When triclinic NiBiAsO5 (P-1, #2) is calculated with r2SCAN+rVV10, the maximum site-projected spin moment is 1.694 μ_B.
We ran vdW-DF-cx on the (110) surface of Au3Cu (Pmmm) (4.1 Å film) and found that its DOS near EF (about ±0.2 eV) is 0.316 states/eV per atom.
We ran PBEsol on the (11-20) surface of ZrNiCuAl (P-6m2) (6.2 Å film) and found that its WF is 4.5 eV.
When C on the As site (C_As) in trigonal Al4N2PAs (P3m1, #156) (1 of 4 replaced) is calculated with PBEsol, the DOS near EF (about ±0.4 eV) is 0.098 states/eV per atom.
We ran rev-vdW-DF2 on tetragonal ZrTa3Nb4 (P4/mmm, #123) and found that its DOS near EF (about ±0.4 eV) is 1.489 states/eV per atom.
When monoclinic Ag2Al (C2/c, #15) is calculated with r2SCAN+rVV10, the DOS near EF (about ±0.2 eV) is 0.291 states/eV per atom.
When Ta on the Ni site (Ta_Ni) (14-fold site) in rhombohedral Ti3Ni4 (R-3, #148) (1 of 16 replaced) is calculated with r²SCAN, the DOS near EF (about ±0.4 eV) is 0.918 states/eV per atom.
We ran HSE06 on Au on the Pd site (Au_Pd) in a sheet of PdGeS3 (1 of 4 replaced) and found that its theoretical energy gap between occupied and unoccupied states is 0.000 eV.
We ran r²SCAN on Zn on the Hg site (Zn_Hg) (site 2 of 2) in tetragonal CdHg3Te4 (P-4m2, #115) (1 of 12 replaced) and found that its length of lattice vector a is 4.629 Å, its lattice constant c is 13.05 Å, its average bond length at the dopant site (4 nearest neighbors) is 2.679 Å and its ΔV_atom/V_atom is -1.396 %.
We ran optB88-vdW on a neutral Si self-interstitial (Si_i) in monoclinic Ca3Cu4Si2 (C2/m, #12) (27-site supercell) and found that its DOS near EF (about ±0.4 eV) is 0.402 states/eV per atom.
We ran r²SCAN on Ga8Sb7P (P3m1) and found that its atomic volume is 28 Å³/atom.
When cubic PdTl2Cl6 (Fm-3m, #225) is calculated with r²SCAN, the hole conductivity effective mass (directional harmonic mean) is 1.977 m0.
When tetragonal Fr4OCl2 (I4/mmm, #139) is calculated with r²SCAN, the atomic volume is 44 Å³/atom.
We ran LDA on a neutral Si vacancy in YPd2Si (P63/mmc) (32-atom cell) and found that its DOS near EF (about ±0.4 eV) is 0.539 states/eV per atom.
When the (001) orthorhombic La2WN4 surface (Fddd, #70) (6.6 Å thick film) is calculated with PET-MAD-S 1.6+D3(BJ) (machine-learned potential), the surface formation energy is 1.2 J/m2.
We ran MS-B86bl on TaMo3C4 (Pm-3m) and found that its atomic volume is 11 Å³/atom.
When the (110) surface of TaNbNi (Fmmm) (6.3 Å film) is calculated with r²SCAN, the DOS near EF (about ±0.2 eV) is 1.077 states/eV per atom.
We ran vdW-DF-cx on a neutral vacant Ag site (Vac_Ag) (site 2 of 2) in hexagonal MgAg6Bi (P-6m2, #187) (pure-element reservoirs, 24-atom supercell) (remark: doubtful: it includes the strain energy of another functional's geometry) and found that its defect formation enthalpy ΔHf is 0.7 eV.
We ran PBEsol on triclinic Pt2Pd8Bi (P-1, #2) and found that its DOS near EF (about ±0.4 eV) is 1.222 states/eV per atom.
When a neutral S vacancy (next to 3 Sb) in CrSb3S8 (R-3m) (24-atom cell) is calculated with rVV10, the DOS near EF (about ±0.4 eV) is 0.338 states/eV per atom, the near-EF spin polarization is 17.83 %, the net magnetic moment of the simulation cell (spin only) is 2.605 μ_B and the maximum site-projected spin moment is 2.102 μ_B.
When a neutral vacant Ir site (Vac_Ir) (next to 4 Co and 8 Ir) in orthorhombic Ir3Co (Pmmm, #47) (32-site supercell) is calculated with PBEsol, the DOS near EF (about ±0.4 eV) is 1.175 states/eV per atom, the near-EF spin polarization is -7.38 %, the net magnetic moment of the simulation cell (spin only) is 9.736 μ_B and the maximum site-projected spin moment is 1.254 μ_B.
We ran PBEsol on the (010) orthorhombic Co5NiGa6 surface (Cmmm, #65) (6.0 Å thick film) and found that its surface formation energy is 1.6 J/m2.
When the (11-20) hexagonal GaAl5 surface (P-6m2, #187) (7.1 Å thick film) is calculated with HSE06, the theoretical E_gap is 0.0 eV.
When Bi substituting for Se in CdSe (Fm-3m) (1 in 16) is calculated with PBEsol, the substitutional energy is 2.0 eV.